DFT results

orthorhombic K$_2$RuONI$_5$ (Pnma), I vacancy hopping, ion charge: -1, path: the easiest that leads in all three directions | r2SCAN+rVV10 on a learned potential's paths | activation energy for migration in all three dimensions 0.99 eV
tetragonal In$_2$TeSe$_4$ (I4/m), Se vacancy | r2SCAN+rVV10 with HSE06 band edges (remark: further charges may be stable) | 300 K emission peak width (FWHM) for capture of a VBM hole by the -2 charge state 0.39 eV
monoclinic Cu$_2$CdSiTeSe$_3$ (Cm), substitutional N on the Te site | HSE | ε(0/−) − E$_v$ 0.06 eV | E$_c$ − ε(0/−) 1.32 eV
monoclinic PbTcO$_4$Br (C2/m) | r2SCAN+rVV10 | volume per atom 21 Å3/atom
tetragonal HfNb$_2$Si$_2$ (P4/mbm), neutral Nb vacancy, Nb-rich | r²SCAN | formation energy before geometry optimization 3.77 eV | variation of the total magnetic moment 0.0 Bohr magnetons
monoclinic BaAgScSe$_3$ (P2$_1$/m), substitutional Sr on the Ag site, growth conditions giving the lowest defect formation energy | r2SCAN+rVV10 with HSE06 band edges | defect formation energy of the +1 charge state for E$_F$ at the valence band edge 2.10 eV | defect formation energy of the 0 charge state for E$_F$ at the valence band edge 3.49 eV
tetragonal Mg$_2$SnSiP$_4$ (I-4), Sn on the Mg site, position 2a, x/a = 0, y/b = 0, z/c = 0 | HSE (remark: further charges may be stable) | ε(2+/+) − E$_v$ 1.64 eV | E$_c$ − ε(2+/+) 0.71 eV | ε(+/0) − E$_v$ 1.81 eV | E$_c$ − ε(+/0) 0.53 eV
orthorhombic Y$_4$GeO$_8$ (Pnma), substitutional Ce on the Y site, 4c site at fractional coordinates (0.02, 0.25, 0.03), growth optimized for forming this defect | r2SCAN with HSE06 band edges | formation energy with the Fermi level at midgap -0.07 eV